Crystal  Space group  Functional  Remark  Wavenumber of the lowest-lying optical phonon at the Brillouin zone centre (negative if imaginary) [cm⁻¹]
Cu8Sn3  C2/m  r2SCAN  -  57.75
thallium gallium ditelluride  Ama2  PBEsol  -  19.67
Pd3Ni3GeSi5  P4mm  SevenNet-l3i5 (machine-learned potential)  doubtful: it relaxed to a cell whose proportions differ from the given one's by over 8%  43.61
Y2GeC  P6_3/mmc  HSE06  -  56.89